DFT results

Compound  System  Theory  Remark  Result
Cu<sub>2</sub>O(100) with 5.6 bridging OH/nm² (model of native copper oxide)  reaction [C4H10O3P]* + Ru(tmm)(CO)3 → [C4H10O3P]Ru(tmm)(CO)2* + CO (Ru(tmm)(CO)3 = tricarbonyl(trimethylenemethane)ruthenium) at a full inhibitor layer of butylphosphonic acid (bound by BuPO3H2 + OH* → PC4H10O3* + H2O; 5.6 per nm²), less one molecule per cell,, 1.43 nm² cell, gas at 10 Pa  transition-state theory on HSE06-D3(BJ)//r2SCAN+rVV10  not checked against measurements; from a constrained structure, not a true saddle; other bonds change too; the reference layer relaxed to a lower form; with estimated vibrations  log10 of the rate constant from the adsorbed state in s⁻¹ at 250 °C -34.0
gas-phase abstraction pathway from RuCl4 + SiH3 to RuCl3 + SiH3Cl  -  transition-state theory with Eckart tunneling on PW6B95-D3(BJ)//ωB97X-D3(BJ)  not checked against measurements; in ωB97M-V at 300 °C it's limited by collisions, so only an upper bound; a ground state's spin is unsure; needs a change of spin, so may be far slower; overstated, as the saddle lies below the reactants  lg(k/cm³ molecule⁻¹ s⁻¹) for reaction on the quartet spin surface at 100 °C and p → ∞ -9.4; lg(k/cm³ molecule⁻¹ s⁻¹) for reaction on the quartet spin surface at 200 °C and p → ∞ -9.3; lg(k/cm³ molecule⁻¹ s⁻¹) for reaction on the quartet spin surface at 300 °C and p → ∞ -9.3; lg(k/cm³ molecule⁻¹ s⁻¹) for reaction on the quartet spin surface at 400 °C and p → ∞ -9.2